[DD-r2SCANH with spin-orbit coupling] BiSb₃Se₆ in P2₁/m, no. 11: calculated band gap = 1.1 eV
[GGA-PBEsol] VCr₂C₂ (vanadium chromium carbide) in Cmcm, no. 63: incompressibility = 316 GPa
[r²SCAN] Ba3Al2Si3 in Cmcm: mean atomic volume = 28 A^3/atom
[the RPA on formation and cohesion (on r2SCAN's orbitals)] Au2Be in I4/mmm: RPA formation energy = -0.10 eV/atom, E_coh (RPA) = 3.36 eV/atom
[r²SCAN] Cu₆Si (copper silicide) in R3̄m, no. 166: mean atomic volume = 12 A^3/atom
[G0W0 with the Wannier-Mott model (from r2SCAN)] Ga₂ZnSiAs₄ in I4̄2m, no. 121 (remark: with the binding by the Wannier-Mott model): calculated Eg^opt (G0W0+BSE) = 1.79 eV, energy of the lowest-lying direct excitonic state at the G₀W₀+BSE level = 1.79 eV
[r²SCAN] NiTeO₄ in P2₁/c, no. 14, neutral O vacancy, oxygen-rich environment: energy of formation = 1.8 eV
[r²SCAN] IrGe₂ (iridium germanide) in Fm3̄m, no. 225: magnetization M = 0.0 μB per atom
[r²SCAN] CdCu₂SiTe₂S₂ in C2, no. 5: crystal density = 5.25 g/cm3, decomposition energy (negative if stable) = 58 meV/atom, atomization energy per atom = 3.40 eV/atom
[r2SCAN+rVV10] In₂GeSe₂ in P3̄m1, no. 164: magnetization M = 0.0 μB per atom
[r²SCAN] Ce-Ga compound Ce₇Ga in Fm3̄m, no. 225 (remark: the magnetic order is undecided): largest atomic magnetic moment = 0.50 Bohr magnetons, μ0M = 0.00 T, absolute value of the spin polarization at EF = 0.00 %, energy change from FM to the most stable non-FM ordering = 0.0 meV per magnetic atom
[r2SCAN+rVV10] Sr5Au2Bi5 in C2/m: E_form = -0.9 eV/atom